Calculated properties

Task: estimate the HSE06 ΔSCF result for an O atom (bonded to 1 Si at 1.63 Å, 1 Hf at 2.07 Å and 1 Zr at 2.29 Å; 2.3 Å from the defect's centre; 0.3 Å into the amorphous SiO2 from the SiO2/Hf0.5Zr0.5O2 interface nearest the channel's lower face) at an O vacancy (charge 0; 0.1 Å into the amorphous SiO2 from the SiO2/Hf0.5Zr0.5O2 interface nearest the channel's lower face) in a stack of Hf0.5Zr0.5O2/SiO2/(001) Si heterostructure (remark: atoms' shifts narrowly missed their lab check; one small model of the interface).
Answer: E_B(O 1s) − mean E_B(O 1s, interior of defect-free a-SiO2 on the upper channel face) -0.31 eV

Task: estimate the TASK result for Au2Ca (space group #74) (remark: not checked against measurements).
Answer: combined area of the spin-up and spin-down Fermi surfaces 18.8 Å⁻², average Fermi velocity 9.88 ×10⁵ m/s and density of states at the Fermi level 0.276 states/(eV atom)

Task: estimate the optB88-vdW on rev-vdW-DF2 geometries result for an ordered monolayer of the alcohol C4H10O (R-OH → RO* + ½ H2, R = butyl) on adsorbate-free Mo(110) surface (3.58 molecules per nm², 1 per cell) (remark: not checked against measurements).
Answer: per-molecule reaction energy ΔE_r (from the uncoated surface and gaseous reactant, ΔE_r < 0 favorable) -2.19 eV

Task: estimate the PBEsol on HSE06 geometries result for C on P's site next to C on P's site in zinc-blende InP (space group F-43m) (charge +1, spin 1/2, about Cs symmetry) (remark: this charge is never the stable one).
Answer: spin population summed over all C atoms 0.00 electrons, spin population summed over all In atoms 0.56 electrons and spin population summed over all P atoms 0.44 electrons

Task: estimate the DFT-r2SCAN result for an O atom (bonded to 3 Zn; 3.12 Å from the defect) at interstitial H (charge -1; as a hydroxyl; nearest metals In at 2.5 Å, Zn at 2.5 Å, Zn at 2.6 Å, Zn at 2.6 Å and Zn at 2.7 Å) in indium zinc oxide (amorphous, 1 In per 3 Zn) (remark: not checked against measurements; a learned potential made the glass; it may ionize in a larger cell; metals trap two of the electrons, and in HSE06 such forms are almost never as stable as charge +1; includes a lasting rearrangement of the glass; without the cell's charged background, about 0.2 eV higher per unit of positive charge; with the core hole its sign may differ).
Answer: initial-state contribution to the O 1s binding energy shift from the average over O atoms in the defect-free film -0.30 eV and O 1s BE shift (initial state only, same atom, defective minus pristine) -0.17 eV

Task: estimate the r2SCAN with HSE06 band edges result for Ru_Ga in luzonite Ga0.75Al0.25As (an ordered alloy) (remark: less sure for a partly filled d or f shell; a charge may not be stable).
Answer: ε(2-/-) − E_v 1.61 eV and E_c − ε(2-/-) 0.06 eV

Q: What does LAK on r2SCAN geometries give for an O atom (bonded to 4 Zn; 2.63 Å from the defect) at an O vacancy holding one H (charge -1; as H on metal; the missing O was bonded to 4 Zn; nearest metals Zn at 1.6 Å, Zn at 1.8 Å, Zn at 2.1 Å, Zn at 2.3 Å and Zn at 3.1 Å) in amorphous Ga-Zn oxide (Ga:Zn = 1:5) (remark: such values missed their lab check; a learned potential made the glass; it may ionize in a larger cell; metals trap two of the electrons, and in HSE06 such forms are almost never as stable as charge +1)?
A: The C_Q (e²qQ/h) of ¹⁷O is 2.44 MHz.

Task: estimate the DFT-r2SCAN result for GaSb:Si (F-43m, N_Si = 5.5×10²⁰ cm⁻³, 3.12% of Ga sites) (periodic array of neutral dopants, at the undoped r2SCAN+rVV10 lattice) (remark: the same calculation in HSE06 missed its lab check).
Answer: relative shift in the optical (conductivity) effective mass caused by the spin–orbit interaction (undoped host, rigid-band model, matched electron concentration) 1 %

Q: What does TASK on r2SCAN geometries give for AlSb:Ge (F-43m, N_Ge = 5.4×10²⁰ cm⁻³, 3.12% of Sb sites) (periodic array of neutral dopants, at the undoped r2SCAN+rVV10 lattice, no spin-orbit coupling) (remark: not checked against measurements)?
A: The E_VBM − E_F (pristine host, rigid bands, equal hole concentration) is 0.181 eV and the density of states at E_F with the host bands unperturbed and E_F shifted to give the same hole concentration is 4.5e+21 per eV per cm³.

Q: What does TASK give for an O vacancy in the near-interface region of SiO2 on polar-face Al0.25Ga0.75N (4.1 Å into the amorphous SiO2 from interface 2, the N face, (000-1), of Al0.25Ga0.75N against SiO2, at a site bonded to 2 Si) (remark: one site in one model; the same calculation in HSE06 missed its lab check)?
A: The ε(+2/0) − E_VBM, Al0.25Ga0.75N is 0.89 eV.

Task: estimate the DD-PBE0 on HSE06 geometries result for Fe on Ga's site next to Sn on Ga's site in beta-Ga2O3 (space group C2/m) (charge +1, spin 5/2, on the Ga site with 6 O at a mean 2.00 Å and the Ga site with 6 O at a mean 2.00 Å, about C1 symmetry, nucleus: Fe with 6 O at 1.93 to 2.18 Å, part of the defect and with the most spin).
Answer: spin density integrated over the atom's Voronoi cell 4.316 electrons

Q: What does PBEsol on HSE06 geometries give for Y_Hf–Vac_O in o-HfO2 (space group #29) (charge 0, spin 1/2, on the O site with 3 Hf at a mean 2.10 Å, about C1 symmetry, nucleus: O with 4 Hf at 2.04 to 2.25 Å, 5.46 Å from the atom with the most spin) (remark: the electron may be partly the host's own)?
A: The isotropic ¹⁷O hyperfine constant A_iso is -9.82 MHz, the axial component of the ¹⁷O hyperfine tensor, (A∥ − A_iso)/2 is -1.61 MHz, the ¹⁷O C_Q is -1.07 MHz and the spin density integrated over the atom's Voronoi cell is 0.011 electrons.

Task: estimate the r2SCAN+rVV10 result for wz-ZnO:Na,B with 16.7% Na and 16.7% B as percentages of all cation sites (stress-free, one quasi-random Zn32Na8B8O48 cell) (remark: not checked against measurements).
Answer: static k value perpendicular to the c-axis at fixed strain 9.64 and static dielectric constant along c at fixed strain 9.93

Task: estimate the harmonic transition-state theory on rev-vdW-DF2 result for SiH2F(ads) → SiH2(ads) + F(ads) on CoSi2(110) with mixed Co/Si termination (remark: this method missed its lab check on barriers).
Answer: 200 °C forward rate constant, log10(k/s⁻¹) 4.7, 300 °C forward rate constant, log10(k/s⁻¹) 6.1, 400 °C forward rate constant, log10(k/s⁻¹) 7.1 and base-10 logarithm of the per-site reverse rate constant in s⁻¹ at 300 °C and unit coverages 7.7

Task: estimate the DFT-HSE06 result for chlorine interstitial defect in amorphous In-Ga-Zn oxide of metal composition In:Ga:Zn = 1:3:2 (mean over sites) (remark: a learned potential made the glass; not checked against measurements; a lower hop is often missed; one hop doesn't show how mobile it is).
Answer: lowest Cl hopping barrier, q = -1 1.34 eV

Q: What does DFT-r2SCAN give for an O atom (neighbours In at 2.17 Å (which has 6 O), In at 2.18 Å (4 O), In at 2.21 Å (6 O), In at 2.25 Å (5 O); 2.41 Å from the defect) at an O vacancy (charge 0; the missing O was bonded to 4 In; nearest metals In at 1.9 Å, In at 1.9 Å, In at 2.3 Å, In at 2.4 Å and In at 3.8 Å) in indium zinc oxide (amorphous, 5 In per 1 Zn) (remark: such values missed their lab check; a learned potential made the glass; it may ionize in a larger cell)?
A: The C_Q (e²qQ/h) of ¹⁷O is 1.68 MHz and the quadrupolar asymmetry is 0.53.

Q: What does r2SCAN on rescaled PBEsol geometries give for brittle cleavage on a (0001) plane containing an interstitial fluorine layer in Co (space group #194) (4.78 F per nm² or 1 per 4 primitive cells of the plane, neutral cell, cut between atomic planes 1.98 Å apart) (remark: not checked against measurements)?
A: The W_sep(with F) − W_sep(pure) per F atom for rigid cleavage is -3.80 eV, the rigid-block cohesive strength estimated at the separation of maximum traction in PBEsol is 10.9 GPa and the relative change in cohesive strength vs. the pure crystal (estimated at the separation where the PBEsol traction peaks) is -68.7 %.

Task: estimate the DFT-HSE06 result for Pt_Si–Li_i in diamond cubic Si (charge -1, spin 1, about Cs symmetry, nucleus: Li with 1 Pt at 2.45 Å and 9 Si at 2.45 to 2.77 Å, part of the defect, 2.45 Å from the atom with the most spin) (remark: the ground state is unsure; sensitive to the k-mesh).
Answer: isotropic HFCC of ⁷Li 2.24 MHz, anisotropic ⁷Li hyperfine constant b (A∥ = a + 2b) 0.45 MHz, C_Q(⁷Li) 0.17 MHz, spin density integrated over the atom's Voronoi cell 0.037 electrons, s-orbital spin population in the atom's PAW sphere 0.001 electrons and N_p↑ − N_p↓ in the atom's PAW sphere 0.003 electrons

Q: What does HSE06 ΔSCF on r2SCAN geometries give for an O atom (of a hydroxyl; neighbours In at 2.16 Å (which has 6 O), In at 2.22 Å (5 O); H at 0.978 Å; 0.98 Å from the defect) at interstitial H (charge -1; as a hydroxyl; nearest metals Zn at 2.5 Å, In at 2.6 Å, In at 2.8 Å, Zn at 2.8 Å and In at 3.5 Å) in amorphous In-Zn oxide (In:Zn = 1:1) (remark: a learned potential made the glass; it may ionize in a larger cell; metals trap two of the electrons, and in HSE06 such forms are almost never as stable as charge +1; includes a lasting rearrangement of the glass; without the cell's charged background, about 0.2 eV higher per unit of positive charge)?
A: The ΔBE(O 1s) relative to the O mean in the defect-free film is 1.15 eV.

Q: What does LC-ωPBE-D3(BJ)/SMD//B3LYP-D4 with no outer waters give for the aqueous conversion of [Zr(C6H5O7)(H2O)5]⁺ (square antiprismatic, singlet, ligand bound by 1 alcohol O and 2 carboxyl O, protonated at carboxyl O) to [Zr(C6H5O7)(H2O)4]⁺ (capped trigonal prismatic, singlet, ligand bound by 1 alcohol O and 2 carboxyl O, protonated at carboxyl O) (balanced by liquid water; ligand, in any protonation state: citrate) (remark: not checked against measurements)?
A: The standard Gibbs energy change at 25 °C is 0.6 kJ/mol.

Task: estimate the RPBE//rev-vdW-DF2 result for the reaction HCOOH* → HCO* + OH* on Ru(0001) precovered with 1.9 (MeCp) per nm² (1.59 nm² cell) (remark: the clean surface's cell may differ in width).
Answer: difference in gas-referenced transition-state energy between the covered and clean surfaces (covered − clean) 0.10 eV

Task: estimate the r2SCAN+rVV10 result for MoCl5 adsorbed on bare bixbyite In2O3(111) (coverage 0.56 per nm², intact) (remark: partly dissociated, with a bond stretched by over 18%; at best metastable, as a reacted form is lower in r2SCAN+rVV10; a bond of the surface opens).
Answer: total Bader charge summed over the adsorbate atoms, net of nuclear charge -0.38 e, vacuum level shift upon adsorption 0.67 eV and adsorbate magnetic moment, Hirshfeld spin analysis, magnitude 1.03 μB

Task: estimate the DFT-r2SCAN result for polar orthorhombic (space group No. 29) HfO2 co-substituted with Al (12.5% of cation sites) and Si (6.25% of cation sites) plus compensating O-site vacancies (3.12% of O sites) (stress-free, one quasi-random Hf26Al4Si2O62 cell, uniform polarization reversal with the polar and spacer layers swapping roles) (remark: not checked against measurements; includes an atom's hop to another site).
Answer: barrier height for polarization switching 64.5 meV per formula unit, E_reversed − E_initial (dopants fixed in place) -18.7 meV per formula unit and c-axis spontaneous polarization, half the polarization change on switching 36.9 μC/cm²

Task: estimate the PBEsol on rescaled r2SCAN geometries result for a freestanding nanowire (growth direction [110], diameter 1.62 nm) of TaAs (space group #109) (58 atoms per repeat, as Ta29As29, 300 K, current along the wire) (remark: not checked against measurements; partly reconstructed from the ideal cut; a lower structure may have been missed).
Answer: ballistic conductance for a Fermi level shift of -0.2 eV 4.59 G₀, ballistic conductance for a Fermi level shift of -0.1 eV 4.07 G₀, ballistic conductance for a Fermi level shift of +0.1 eV 3.58 G₀ and ballistic conductance for a Fermi level shift of +0.2 eV 3.79 G₀